Calculated properties

O interstitial in an amorphous Ga-Zn mixed oxide (Ga:Zn = 1:5 by moles of metal), site that forms a peroxide in charge state 0, with one O bonded to Zn at 1.93 and 1.95 Å and the other to Zn at 1.95 Å and Ga at 1.98 Å | HSE06 (relaxed in HSE06) (remark: a learned potential made the glass; not checked against measurements, and a related check on crystals missed; the RPA puts such levels lower in energy; one site in one model) | charge-state transition level (0/2−) under the CBM 1.03 eV
one N atom replacing one O atom in amorphous In-Ga-Zn oxide (In:Ga:Zn atomic ratio 5:1:6), on the oxygen site formerly bound to zinc at 2.02 and 2.24 Å and to indium at 2.14 and 2.36 Å | r²SCAN (remark: a learned potential made the glass; not checked against measurements, and a related check on crystals missed; the RPA puts such levels lower in energy; one site in one model) | charge-state transition level (1+/1−) under the CBM 0.05 eV
substitutional nitrogen impurity (N_O) in amorphous InGaZnO4 prepared by melt quenching at 270 K/ps, mean across sites | DD-PBE0 (remark: a learned potential made the glass; not checked against measurements, and a related check on crystals missed; a single hole may be bound too weakly) | charge-state transition level (1+/0) under the CBM 1.23 eV | charge-state transition level (0/1−) under the CBM 1.34 eV | charge-state transition level (1+/0) referenced to the VBM 2.20 eV | charge-state transition level (0/1−) referenced to the VBM 2.09 eV
a-In-Ga-Zn-O (In:Ga:Zn = 2:3:1) containing an H_i defect, 174-atom supercell, sample 1 | HISS (remark: a learned potential made the glass; not checked against measurements) | +1/-1 charge-state transition level measured downward from the CBM (each charge at its preferred site, non-hydride configurations excluded at -1) -0.52 eV | (+1/-1) charge transition level below the conduction band minimum, between the most stable site of each charge state -0.31 eV
an O vacancy in amorphous In-Ga-Zn oxide (In:Ga:Zn = 1:4:1), 174-atom sample no. 6 | r²SCAN (remark: a learned potential made the glass; not checked against measurements; the RPA puts such levels lower in energy) | (+2/0) charge transition level below the conduction band minimum, between the most stable site of each charge state -0.02 eV
one N atom replacing one O atom in amorphous In-Ga-Zn oxide (In:Ga:Zn atomic ratio 2:1:2), O site with Ga–O = 1.90 Å and Zn–O = 2.05, 2.05, 2.05 Å before defect formation | DD-PBE0 (remark: a learned potential made the glass; not checked against measurements, and a related check on crystals missed; one site in one model) | charge-state transition level (1+/1−) under the CBM 0.44 eV | charge-state transition level (1+/1−) referenced to the VBM 2.66 eV
a-In-Ga-Zn-O (In:Ga:Zn = 1:1:2) containing an O_i defect, at a site where it rests at charge 0 as a peroxide ion, with O bonded to Ga at 1.90 Å, In at 2.47 Å, and O bonded to Ga at 1.89 Å, Zn at 2.03 Å | HSE (remark: a learned potential made the glass; not checked against measurements, and a related check on crystals missed; the RPA puts such levels lower in energy; one site in one model; includes a lasting rearrangement of the glass) | charge-state transition level (0/2−) under the CBM 0.78 eV
one N atom replacing one O atom in amorphous In-Ga-Zn oxide (In:Ga:Zn atomic ratio 2:1:1), site: O, original neighbors: Ga 1.86 Å, Ga 1.88 Å, Zn 2.10 Å, In 2.14 Å | r²SCAN (remark: a learned potential made the glass; not checked against measurements, and a related check on crystals missed; a single hole may be bound too weakly; one site in one model) | charge-state transition level (1+/0) under the CBM 0.59 eV | charge-state transition level (0/1−) under the CBM 0.94 eV | charge-state transition level (1+/0) referenced to the VBM 0.58 eV | charge-state transition level (0/1−) referenced to the VBM 0.24 eV
one N atom replacing one O atom in amorphous In-Ga-Zn oxide (In:Ga:Zn atomic ratio 1:2:1), O site originally coordinated by two Ga at 1.85 and 1.86 Å and one In at 2.22 Å | DD-PBE0 (remark: a learned potential made the glass; not checked against measurements, and a related check on crystals missed; one site in one model; includes a lasting rearrangement of the glass) | charge-state transition level (1+/1−) under the CBM 1.44 eV | charge-state transition level (1+/1−) referenced to the VBM 2.40 eV
F on O's site in amorphous In2O3, at an O site originally bonded to In at 2.05 Å, In at 2.11 Å, In at 2.20 Å, In at 2.23 Å | DD-PBE0 (remark: a learned potential made the glass; not checked against measurements; one site in one model; the ion has left its site, so it's more like an interstitial near a neutral vacancy) | charge-state transition level (1+/1−) under the CBM -0.88 eV
N on O's site in amorphous In-Ga-Zn oxide (In:Ga:Zn = 3:2:1), at an O site originally bonded to Zn at 2.01 Å, In at 2.04 Å, In at 2.10 Å | DD-PBE0 (remark: a learned potential made the glass; not checked against measurements, and a related check on crystals missed; one site in one model) | charge-state transition level (1+/1−) under the CBM 1.14 eV | charge-state transition level (1+/1−) referenced to the VBM 1.90 eV
O on N's site beside a vacancy of N in free-standing monolayer h-BN | dielectric-dependent range-separated hybrid r2SCAN (remark: the conduction band edge is a weakly bound state; such values missed their lab check) | charge-state transition level (2+/1+) under the CBM 6.49 eV | charge-state transition level (1+/0) under the CBM 5.36 eV | charge-state transition level (0/1−) under the CBM 2.09 eV
F on O's site in amorphous In-Ga-Zn oxide (In:Ga:Zn = 3:1:1), at an O site originally bonded to Zn at 1.92 Å, In at 2.06 Å, In at 2.08 Å | HISS (remark: a learned potential made the glass; not checked against measurements; one site in one model; the ion has left its site, so it's more like an interstitial near a neutral vacancy) | charge-state transition level (1+/1−) under the CBM -0.26 eV
an O vacancy in amorphous In-Zn oxide (In:Zn = 5:1), mean over samples | DD-PBE0 (remark: a learned potential made the glass; not checked against measurements; some of its traps are shallow in r2SCAN, and may ionise in a larger cell) | (+2/0) charge transition level below the conduction band minimum, between the most stable site of each charge state -0.36 eV
F_O defect in a-Ga-Zn-O (Ga/Zn = 1/2), O site with Ga–O = 1.92 Å and Zn–O = 1.96, 1.99, 2.09 Å before defect formation | HSE06 (relaxed in HSE06) (remark: a learned potential made the glass; not checked against measurements; one site in one model; the ion has left its site, so it's more like an interstitial near a neutral vacancy; includes a lasting rearrangement of the glass) | charge-state transition level (1+/1−) under the CBM -0.07 eV
one N atom replacing one O atom in amorphous In-Ga-Zn oxide (In:Ga:Zn atomic ratio 1:1:4), O site originally coordinated by two Zn at 1.90 and 1.91 Å and one In at 2.07 Å | HSE (remark: a learned potential made the glass; not checked against measurements, and a related check on crystals missed; a single hole may be bound too weakly; one site in one model; may include the glass's own relaxation; includes a lasting rearrangement of the glass) | charge-state transition level (1+/0) under the CBM 1.23 eV | charge-state transition level (1+/0) referenced to the VBM 1.18 eV
N_O defect in a-In-Ga-O (In/Ga = 1/2), O site originally coordinated by two Ga at 1.94 and 1.97 Å and one In at 2.19 Å | r²SCAN (remark: a learned potential made the glass; not checked against measurements, and a related check on crystals missed; the RPA puts such levels lower in energy; one site in one model) | charge-state transition level (1+/1−) under the CBM 0.79 eV
interstitial molecular O2 in amorphous In-Ga-Zn-O with In:Ga:Zn of 4:1:1, site next to a void, relaxing at q = 0 to triplet O2 with no O–metal bonds | r²SCAN (remark: a learned potential made the glass; not checked against measurements, and a related check on crystals missed; one site in one model) | charge-state transition level (0/1−) under the CBM 0.33 eV
F_O defect in a-In-Ga-O (In/Ga = 3/1), mean across sites | HSE (remark: a learned potential made the glass; not checked against measurements; some sites trap no further electrons; some of its traps are shallow in r2SCAN, and may ionise in a larger cell) | charge-state transition level (1+/1−) under the CBM -1.30 eV
one F atom replacing one O atom in amorphous In-Ga-Zn oxide (In:Ga:Zn atomic ratio 1:3:2), O site originally coordinated by three Ga atoms at 1.85, 1.87 and 1.89 Å | HISS (remark: a learned potential made the glass; not checked against measurements; one site in one model; the ion has left its site, so it's more like an interstitial near a neutral vacancy) | charge-state transition level (1+/1−) under the CBM 0.32 eV
oxygen vacancy in amorphous In–Ga–Zn–O (In:Ga:Zn = 3:1:2), 168-atom supercell, sample 5 | HSE (remark: a learned potential made the glass; not checked against measurements; the RPA puts such levels lower in energy) | (+2/0) charge transition level below the conduction band minimum, between the most stable site of each charge state -0.25 eV
H interstitial in an amorphous Ga-Zn mixed oxide (Ga:Zn = 5:1 by moles of metal), sample mean | HSE06 (relaxed in HSE06) (remark: a learned potential made the glass; not checked against measurements; the RPA puts such levels lower in energy) | +1/-1 charge-state transition level measured downward from the CBM (each charge at its preferred site, non-hydride configurations excluded at -1) -0.26 eV | (+1/-1) charge transition level below the conduction band minimum, between the most stable site of each charge state -0.16 eV
self-trapped holes (a peroxide at charge +2) in amorphous In-Ga oxide (In:Ga = 1:1), on atoms within a few Å of an O site at the top of the valence band, originally bonded to Ga at 1.87 Å, In at 2.04 Å, In at 2.23 Å | r²SCAN (remark: a learned potential made the glass; not checked against measurements, and a related check on crystals missed; one site in one model) | charge-state transition level (2+/0) under the CBM 0.96 eV | charge-state transition level (2+/0) referenced to the VBM 0.65 eV
self-trapped holes (a peroxide at charge +2) in amorphous Ga-Zn oxide (Ga:Zn = 1:1), on atoms within a few Å of an O site at the top of the valence band, originally bonded to Zn at 1.86 Å, Ga at 1.97 Å, Zn at 2.01 Å, Zn at 2.01 Å | r²SCAN (remark: a learned potential made the glass; not checked against measurements, and a related check on crystals missed; a single hole may be bound too weakly; one site in one model; the holes would rather be in the valence band) | charge-state transition level (2+/1+) under the CBM 1.68 eV | charge-state transition level (1+/0) under the CBM 1.42 eV | charge-state transition level (2+/1+) referenced to the VBM -0.34 eV | charge-state transition level (1+/0) referenced to the VBM -0.09 eV